DFT results

Formula & Space group & Case & Functional & Remark & Energy per atom referenced to the C2/m atomic arrangement [meV per atom] \\
\hline
YScN2 & #12 & R-3m ordering & DFT-LDA & doubtful: it includes the strain energy of another functional's geometry & -10.15 \\